amorphous In-Zn mixed oxide with a molar In-to-Zn ratio of 1:2, Zn atom (bonded to 4 O; 3.54 Å from the defect) at an O vacancy holding two H (charge +2; as one H on metal and a hydroxyl; the missing O was bonded to 2 In and 2 Zn; nearest metals Zn at 1.9 Å, In at 2.0 Å, In at 2.3 Å, Zn at 3.0 Å and Zn at 3.5 Å); LAK on r²SCAN geometries (remark: such values missed their lab check; a learned potential made the glass); ⁶⁷Zn NMR quadrupolar coupling parameter C_Q -12.6 MHz
HfO₂ (Pbcn, SG 60) with barium at 3.12% of cation sites, charge neutrality being kept by oxygen vacancies at 1.56% of oxygen sites, stress-free, one quasi-random Hf31BaO63 cell; r²SCAN+rVV10; effective CN of Ba 6.1; mean Ba bond length 2.582 Å; effective CN of Hf 5.7; mean Hf bond length 2.078 Å; effective CN of O 2.8; mean O bond length 2.079 Å
zircon-type HfSiO₄, Ga hopping between interstitial positions, path: the lowest for long-range travel along one line, charge +3; PBEsol (remark: not checked against measurements); lowest principal value of the elastic dipole difference, saddle point minus orientation-averaged ground state (positive = expansive) -0.5 eV; ΔP2 (ΔP1 ≤ ΔP2 ≤ ΔP3), principal values of the saddle-point elastic dipole minus the orientation-averaged ground-state dipole, positive = expansive 2.7 eV; ΔP_max, largest principal elastic dipole of the transition state after subtracting the orientation-averaged ground-state dipole (positive for dilatation of the crystal) 3.4 eV
amorphous SiO₂ surface with OH at an areal density of 4.1 nm⁻², O atom (in a molecule with no bond to the surface; bonded to C and Hf; accepting an H bond from O) of intact adsorbed Hf(MeCp)2Me(OMe), coverage 0.69 per nm²; r²SCAN on r²SCAN+rVV10 geometries (remark: one small patch, and a learned potential made the glass; the surface is metastable, as it has a lower form); initial-state Bader charge of O (no core hole) -1.21 e; atoms-in-molecules (AIM) charge on O with the core vacancy present and its charge counted -0.72 e; core-hole-induced increase in the adsorbate's Bader electron count (overestimates CT) 0.09
the gas-phase reaction VI4 + NH3 → VI3(NH2) + HI; CCSD(T)//PBE0-D3(BJ) (remark: not checked against measurements; the program warned about an electronic state); ΔrH(298 K) 31.6 kJ/mol
GaAs (F4̄3m), C on As's site at the As core of the 90° Shockley partial, Burgers vector 1/6⟨112⟩, line along ⟨110⟩, glide plane (111), core structure: glide set, with the double-period reconstruction, one defect per 16.0 Å of line; dielectric-dependent r²SCAN hybrid on r²SCAN geometries (remark: the same calculation in r2SCAN missed its lab check in Si; includes the potential of a charged line, which depends on the cell); Eb to the dislocation (q = -1, Eb > 0 attractive) 0.87 eV
[Fe(H₂NSO₃)(H₂O)₅]²⁺ dissolved in water, octahedral, sextet, ligand bound by 1 sulfuryl O; ligand, in any protonation state: sulfamate; B3LYP-D4/C-PCM with no outer waters; bond length r(O-H) at the H bearing the most positive charge 0.974 Å; E_ZPE 436.6 kJ/mol; CN(Fe) 6
single ruthenium adatom on ruthenium (0001) with copper on a quarter of the top-layer lattice sites; PBEsol (remark: the same calculation in r2SCAN+rVV10 missed its lab check on metal adatoms; the added element's arrangement is assumed); atomic adsorption energy with respect to the isolated atom (negative means binding) -6.552 eV
m-HfO₂, nearest-neighbor Sn_Hf–Va_O pair, charge +2, on the O site with 3 Hf at 2.04 to 2.14 Å; r2SCAN (remark: such values missed their lab check); O 1s XPS binding energy shift from the pristine host (initial-state approximation, one atom 5.1 Å away from the defect center) 0.71 eV
gaseous Ru(PF3)4, name: tetrakis(trifluorophosphine)ruthenium; B2GP-PLYP-D3(BJ)//ωB97X-D3(BJ); Eel(S = 1) − Eel(S = 0) 0.58 eV
Ga₂O₃ with an amorphous structure, O atom (bonded to 4 Ga; 3.16 Å from the defect) at an O vacancy holding one H (charge -1; as H on metal; the missing O was bonded to 3 Ga; nearest metals Ga at 1.7 Å, Ga at 1.9 Å, Ga at 2.3 Å, Ga at 3.4 Å and Ga at 3.6 Å); r2SCAN (remark: such values missed their lab check; a learned potential made the glass; metals trap two of the electrons, and in HSE06 such forms are almost never as stable as charge +1); C_Q(¹⁷O) -2.62 MHz; EFG tensor asymmetry 0.82
TiCl4 adsorbed on a free monolayer of WSe2, coverage 0.66 per nm², intact; r²SCAN+rVV10; closest-contact distance between adsorbate Ti and surface Se atoms not bonded to each other 3.97 Å; largest Ti-Cl bond length change, adsorbed minus free molecule 0.004 Å
monoclinic (P21/c) HfO2 with Ge on 18.8% of the cation sites, stress-free, one quasi-random Hf26Ge6O64 cell; LDA; tr(ε^S)/3 (static, relative) 18.0; lowest principal static κ at fixed strain 15.5; intermediate principal clamped static permittivity ε^S 18.2; largest principal static relative permittivity ε^S 20.2
reaction Mo(OH)* + H* → Mo* + H2O* on Mo/Si-terminated tetragonal MoSi2(110); optB88-vdW//rev-vdW-DF2 (remark: the same calculation in rev-vdW-DF2 missed its lab check; the saddle is only one stage's, and another may be higher; DFT didn't follow the whole path); barrier height from the separately adsorbed reactants 1.48 eV
rhodium vacancy on the (111) face of fcc rhodium, ideal cut; RPBE (remark: the same calculation in r2SCAN missed its lab check on pure metals' adatoms); saddle-point energy for migration relative to the initial site 1.35 eV; activation energy of diffusion, formation plus migration 2.46 eV
amorphous In-Ga-Zn oxide (In:Ga:Zn = 1:2:1), O vacancy (charge +1; the missing O was bonded to 3 In; nearest metals In at 2.0 Å, In at 2.2 Å, In at 2.8 Å, Ga at 3.3 Å and Ga at 3.9 Å); HSE06 on r²SCAN geometries (remark: not checked against measurements; a learned potential made the glass; this form is never the stable one in HSE06); standard deviation σ of the entire In, Ga and H hyperfine pattern in ESR 340.7 mT; RMS field spread σB of the whole In, Ga and H EPR hyperfine pattern about its center of gravity (largest single-nucleus contribution excluded) 115.4 mT; participation ratio (PR) of the spin density as a fraction of a roughly 170-atom cell 0.043
gas-phase ion-pair formation e⁻ + MgH(NEtMe) → Mg(NEtMe)⁺ (rearranged) + H⁻ + e⁻; B2GP-PLYP-D3(BJ)//ωB97X-D3(BJ) (remark: not checked against measurements); reaction threshold energy from thermochemistry at 0 K 9.02 eV
bare W(110), reaction Ru(tmm)(CO)3 → Ru(tmm)(CO)2* + CO* (Ru(tmm)(CO)3 = tricarbonyl(trimethylenemethane)ruthenium) at a full inhibitor layer of (dimethylamino)trimethylsilane (bound by SiMe3(NMe2) → SiC5H14N* + ½ H2; 2.0 per nm²), 1.48 nm² cell; rev-vdW-DF2//r²SCAN+rVV10 (remark: not checked against measurements; the inhibitors move aside, over an unknown barrier); adsorbed-product state energy with respect to the isolated reactants -2.96 eV
aqueous conversion of [Fe(C2H3O3)(H2O)4]²⁺ (octahedral, sextet, ligand bound by 1 alcohol O and 1 carboxyl O, protonated at carboxyl O) to [Fe(C2H4O3)(OH)(H2O)4]²⁺ (octahedral, sextet, ligand bound by 1 carboxyl O, protonated at alcohol O and carboxyl O), balanced by liquid water; ligand, in any protonation state: glycolate; PBE0-D3(BJ)/SMD//B3LYP-D4 with no outer waters (remark: not checked against measurements); standard Gibbs energy change (ΔG°, 25 °C) 13.2 kJ/mol
amorphous Si3N4 with 4.3 NH2 and 4.3 NH per nm², reaction N-[C3H7Cl2Si]* + HfCl4 → N-HfCl3* + [C3H7Cl2Si]Cl at a full inhibitor layer of trichloro(propyl)silane (bound by Si(nPr)Cl3 + H* → SiC3H7Cl2* + HCl; 2.6 per nm²), 1.16 nm² cell; HSE06-D3(BJ)//r²SCAN+rVV10 (remark: not checked against measurements; its edge-sharing tetrahedra may be unusually reactive; one patch of a glass that a learned potential made; the slab has a lower form); adsorbed-product state energy with respect to the isolated reactants 0.18 eV; energy of the separated products relative to the separated reactants 0.82 eV
clean Mo(110) surface, tricarbonyl(trimethylenemethane)ruthenium adsorbed on a full inhibitor layer of ethanol (bound by EtOH → C2H5O* + ½ H2; 5.9 per nm²), 1.54 nm² cell; rev-vdW-DF2//r²SCAN+rVV10 (remark: not checked against measurements; it binds more strongly between the inhibitors); adsorption energy for molecular (undissociated) adsorption, negative if favourable -0.36 eV
ZrO₂ in the tetragonal P42/nmc structure with Be replacing 3.12% of the cations, charge-balanced by vacancies on 1.56% of the O sites, stress-free, one quasi-random Zr31BeO63 cell; HSE06 (remark: not checked against measurements; the tetragonal cell is distorted, and is tetragonal only on average); computed band gap (counting any defect levels) 5.57 eV
otherwise H-covered 4H-SiC(000-1) with bilayer steps, reaction NH3(g) → NH2* + H* (dissociative adsorption; NH2 goes to the Si atom and H to the C atom) at an atom of a step's edge and a top atom bonded to it (bare Si and bare C), 2.62 nm² cell; r²SCAN+rVV10; ZPE(TS) − ZPE(adsorbed state) -0.15 eV; ZPE contribution to the saddle-point energy relative to the separated reactants 0.00 eV; ZPE(adsorbed state before reaction) − ZPE(separated reactants) 0.15 eV; zero-point vibrational energy (ZPVE) correction to the reaction energy of the product relative to the separated reactants 0.08 eV
TiCp2 adsorbed on Si-terminated C54-TiSi2(111); optB88-vdW//rev-vdW-DF2 (remark: the same calculation in rev-vdW-DF2 missed its lab check); energy of formation from Ti(s), CH₄(g) and H₂(g) 9.03 eV
HfN (Fm3̄m), point defect Ptᵢ; RPBE on r²SCAN geometries (remark: not checked against measurements; it pushes an atom of N off its site); dissolution energy of Pt, referenced to bulk Pt 8.14 eV
amorphous indium gallium zinc oxide with an atomic ratio of In:Ga:Zn = 2:2:1, In atom (bonded to 5 O; 2.69 Å from the defect) at interstitial H (charge +1; as a hydroxyl; nearest metals Zn at 2.4 Å, In at 2.6 Å, In at 2.7 Å, Zn at 2.8 Å and Ga at 2.9 Å); HSE06 on r²SCAN geometries (remark: such values missed their lab check, which had only other elements; a learned potential made the glass); QCC C_Q for In-115 -163 MHz
monoclinic ZrO2 (P21/c), S on O's site, on the O site with 3 Zr neighbours at a mean 2.09 Å, net spin 1 μB at charge +1 and 0 μB at charge 0; HSE06 + one-dimensional multiphonon theory (remark: it has rearranged away from the named sites; one charge is never the lowest (negative U); other routes probably dominate; depends on where the coupling is taken; such values missed their lab check badly, and real capture can be far faster); direct NMP electron capture cross section, 300 K, charge state +1 3.5e-21 cm²; direct NMP electron capture cross section, 150 K, charge state +1 1.3e-22 cm²; direct NMP electron capture cross section, 450 K, charge state +1 7.5e-20 cm²; nonradiative electron capture coefficient at 300 K, direct multiphonon emission, for a center initially in charge state +1 2.3e-14 cm³/s; apparent activation energy for thermally activated electron capture, from σn(T) near 300 K, capture at charge +1 0.18 eV
gaseous Al(EtCp), name: (ethylcyclopentadienyl)aluminium; ωB97M-V without VV10//ωB97X-D3(BJ); dipole moment 1.24 D
Td-NbIrTe₄, r2SCAN structure, axes a < b < c; HSE06 (remark: without dispersion, so weakly bound layers or chains may lie too far apart; its Fermi surface is small, so slight doping could change this greatly; this method found a gap on its coarse mesh, which may be false); Fermi velocity averaged over the Fermi surface 2.64 ×10⁵ m/s
product complex of the gas-phase protolysis Ti(N(CH3)2)4 + NH3 → Ti(N(CH3)2)3(NH2) + HN(CH3)2, singlet; PW6B95-D3(BJ)//ωB97X-D3(BJ) (remark: not checked against measurements); 298 K enthalpy referenced to the isolated reactants -22.8 kJ/mol
EtOH adsorbed on amorphous Si2N2O with 1.7 NH2, 3.4 OH and 3.4 NH per nm², coverage 0.85 per nm², intact; ωB97M-V//r²SCAN+rVV10 (remark: not checked against measurements; one small patch, and a learned potential made the glass; the surface is metastable, as it has a lower form); adsorption energy E_ads (negative = exothermic) -0.90 eV
polar orthorhombic (Pca21) Hf₀.₅Zr₀.₅O₂ with Dy on 6.25% of the cation sites and compensating vacancies on 1.56% of the O sites, stress-free, one quasi-random Hf15Zr15Dy2O63 cell; PBEsol (remark: not checked against measurements); bulk modulus (Voigt–Reuss–Hill average) 207 GPa; GH 99 GPa